r2SCAN+rVV10 run on Zn2Nb2Se5 [P3m1] finished: volume = 21.1 Å³ per atom
r²SCAN run on NbO₂ [I4₁/a] finished: density = 5.90 g/cm³, decomposition energy (negative if stable) = -23 meV per atom, cohesive energy (E_coh) = 6.83 eV/atom; vs expt.: NbO2 (tetragonal, I41/a): density 5.9 g/cm³ (theoretical density), cohesive energy 6.9272 eV per atom (0 K)
r²SCAN run on Hf₂Ni₅N [P3̄] finished: volume = 12.3 Å³ per atom
r²SCAN run on InGa5N4 [P3m1] finished: volume = 13.7 Å³ per atom
r²SCAN run on VSn₄ [Cmmm] finished: volume = 24.8 Å³ per atom
r²SCAN run on Mn₃Co₂Ge₃ [P6₃/mcm] finished: density = 7.92 g/cm³, decomposition energy (negative if stable) = 97 meV per atom, cohesive energy (E_coh) = 3.97 eV/atom, total DOS at the Fermi energy = 0.41 per eV per atom
r2SCAN+rVV10 run on ZrRuP₂ [C2/m] finished: volume = 16.4 Å³ per atom
HSE run on AlOsO₄ [P1̄] finished: computed direct band gap = 1.78 eV
r²SCAN run on Ga₂B [P2] finished: formation energy from the elements = 0.09 eV/atom
r2SCAN+rVV10 run on ScTi4P5 [P63/mmc] finished: formation energy from the elements = -1.37 eV/atom
r2SCAN+rVV10 run on Ga₃S₄ [P2₁/c] finished: density = 3.52 g/cm³, decomposition energy (negative if stable) = 54 meV per atom, cohesive energy (E_coh) = 3.81 eV/atom
r2SCAN+rVV10 run on Ba₃Mn₂Cu₄As₂Te₄ [I4/mmm] finished: computed VBM–CBM gap = 0.47 eV
r²SCAN run on Ce₂Fe₆Be₁₁ [R3̄m] finished: bulk modulus B0 = 104 GPa
r²SCAN run on BaCrMoTe₄ [P1] finished: density = 5.95 g/cm³, decomposition energy (negative if stable) = 75 meV per atom, cohesive energy (E_coh) = 3.69 eV/atom, total DOS at the Fermi energy = 0.22 per eV per atom
r2SCAN+U run on MgPdV₂O₆ [C2/m] finished: density = 4.61 g/cm³, decomposition energy (negative if stable) = 53 meV per atom, total DOS at the Fermi energy = 0.13 per eV per atom
r2SCAN+rVV10 run on Pt4InTe7 [P-3m1], no spin finished: volume = 24.9 Å³ per atom
r2SCAN+U run on Cu₂O(SeO₄) [C2/c] finished: computed VBM–CBM gap = 1.71 eV
r²SCAN run on Mg₃Be₄ON₄ [R3̄m] finished: magnetic moment = 0.00 μB/atom
r²SCAN run on PaOs₃B(221) slab [Pm3̄m] finished: γ_surf = 2.78 J m-2
r2SCAN+U run on Cu₃ZnBeO₅ [Cm] finished: density = 5.74 g/cm³, decomposition energy (negative if stable) = 89 meV per atom
r²SCAN run on SrCoMoN₃ [P2₁/m] finished: volume = 14.1 Å³ per atom
r2SCAN+rVV10 run on MoP₂S₂ [P3̄m1] finished: formation energy from the elements = -0.57 eV/atom
r2SCAN+rVV10 run on MnZrSe₃ [P3̄1c] finished: magnetic moment = 0.00 μB/atom
r²SCAN run on CsRuO₂ [Cmcm] finished: density = 4.49 g/cm³, decomposition energy (negative if stable) = 91 meV per atom, cohesive energy (E_coh) = 4.39 eV/atom
GGA-PBEsol run on MnFeAl₂ [I4/mmm] finished: bulk modulus B0 = 167 GPa
r2SCAN+rVV10 run on CSb₇ [C2/m] finished: volume = 28.1 Å³ per atom
r2SCAN+rVV10 run on Pd₂HfTaSe₆ [P1̄] finished: magnetic moment = 0.00 μB/atom
r2SCAN+rVV10 run on MgPNS₂ [I4₁cd] finished: volume = 17.6 Å³ per atom
r2SCAN+U+rVV10 run on MnO₂ [Pbcn] finished: magnetic moment = 0.00 μB/atom
r²SCAN run on Cs₂Pt(011̄2) slab [P3̄m1] (remark: perhaps lowered by a distortion) finished: γ_surf = 0.10 J m-2
r²SCAN run on TiMn2Rh [P4mm] finished: density = 7.48 g/cm³, decomposition energy (negative if stable) = 22 meV per atom, cohesive energy (E_coh) = 4.58 eV/atom, total DOS at the Fermi energy = 0.50 per eV per atom
r²SCAN run on Sc₂WN₄ [Cm] finished: volume = 13.5 Å³ per atom